First-principles data

## orthorhombic C11H10Cl2N4OZn in Fdd2
r2SCAN+rVV10 results
formation energy: -0.3 eV per atom

## tetragonal Mg2SiO4 (magnesium orthosilicate) in I-42d
r2SCAN meta-GGA results
energy above hull: 59 meV/atom
cohesive energy: 5.80 eV/atom
density: 3.02 g/cm³
expt.: Mg2SiO4 (forsterite, Pnma): density 3.2 g/cm³